Calculated properties

Calculations on a neutral oxygen vacancy (site 3 of 4) in LuScSi2O7 (space group C2) (33-atom host supercell, chemical potentials taken from the elemental phases) with SevenNet-l3i5 (machine-learned potential) yield an E_f of 5.8 eV.
Calculations on a neutral Te vacancy (next to 1 Cd and 3 Zn) in MgCdZnTe3 (space group P3m1) (24-atom cell, from the pure elements) with DFT (PBE) yield an E_f of 2.5 eV.
With SevenNet-l3i5 (machine-learned potential), we obtain for a neutral sodium vacancy in antifluorite Na2S (space group Fm-3m) (48-atom simulation cell, S-rich chemical potentials) an E_f of 0.1 eV.
With r2SCAN meta-GGA, we obtain for a neutral arsenic-on-phosphorus antisite defect in CuPt-ordered GaP0.5As0.5 (space group R3m) (28-atom host supercell, chemical potentials taken from the elemental phases) (remark: doubtful: it includes the strain energy of another functional's geometry) an E_f of 0.0 eV.
Calculations on a neutral boron vacancy in BC2As (space group Pmm2) (referenced to the elemental phases, 32 atoms per supercell, biaxial ε∥ = +1% in (100)) with PBE+D3(BJ) (remark: doubtful: it includes the strain energy of another functional's geometry) yield an E_f of 1.2 eV.
With DFT (PBE), we obtain for a neutral Li interstitial in HfZr2TiO8 (space group Pm) (24-atom cell, from the pure elements) an E_f of 0.4 eV.
Calculations on neutral copper at an interstitial site in zinc blende ZnS (space group F-43m) (32-atom simulation cell, Zn-rich chemical potentials) with r2SCAN+rVV10 (remark: doubtful: it includes the strain energy of another functional's geometry) yield an E_f of 3.1 eV.
With DFT (PBEsol), we obtain for a neutral gallium vacancy in In2GaSb3 (space group P3m1) (+2% biaxial strain in the (0001) plane (cubic {111}), 24-atom supercell, referenced to the pure elements) an E_f of 2.1 eV.
With PBE+D3(BJ), we obtain for a neutral lutetium vacancy (site 2 of 2) in C-type Lu2O3 (40-atom simulation cell, O-rich chemical potentials) (remark: doubtful: it includes the strain energy of another functional's geometry) an E_f of 4.1 eV.
With DFT (PBE), we obtain for a neutral Ga vacancy (site 2 of 2) in InGaAlN3 (space group Cm) (36-atom cell, from the pure elements) (remark: doubtful) an E_f of 7.0 eV.
Calculations on a neutral hafnium-on-zirconium antisite defect (site 1 of 2) in ordered Hf0.25Zr0.75O2 (space group Amm2) (24-atom host supercell, chemical potentials taken from the elemental phases) with DFT (PBE) (remark: doubtful: it includes the strain energy of another functional's geometry) yield an E_f of -0.2 eV.
With SevenNet-l3i5 (machine-learned potential), we obtain for a neutral Al vacancy in In2AlP2As (space group Imm2) (30-atom cell, from the pure elements) an E_f of 3.2 eV.
With PET-OMAD-S (machine-learned potential), we obtain for a neutral tellurium vacancy in PtTe2 (space group P-3m1) (27-atom simulation cell, Te-rich chemical potentials) an E_f of 2.0 eV.
Calculations on a neutral silicon vacancy in TaSiC2 (space group P3m1) (36-atom host supercell, chemical potentials taken from the elemental phases) with DFT (PBE) yield an E_f of 3.1 eV.
With BLYP, we obtain for a neutral Ba vacancy (site 1 of 2) in 4H-BaMnO3 (space group P63/mmc) (40-atom cell, from the pure elements) (remark: not the ground state; doubtful: it includes the strain energy of another functional's geometry) an E_f of 7.7 eV.
With MACE-MPA-0 (machine-learned potential), we obtain for a neutral molybdenum-on-scandium antisite defect in ScTaMo4 (space group F-43m) (24-atom host supercell, chemical potentials taken from the elemental phases) an E_f of 1.5 eV.